DFT results

a C dangling bond (backed by three C, a C on a Si site of the top layer) with N in place of the C near the interface of SiO2 on the polar faces of 4H-SiC (model 4) (1.1 Å into the 4H-SiC from interface 1, the Si face, (0001), of 4H-SiC against SiO2) was studied in HISS (remark: one site in one model; one charge is only metastable; the same calculation in HSE06 missed its lab check), where its +2/+1 trap level above the valence band edge of 4H-SiC equals -0.42 eV, its 0/-1 trap level above the valence band edge of 4H-SiC equals 3.68 eV and its -1/-2 trap level above the valence band edge of 4H-SiC equals 3.90 eV.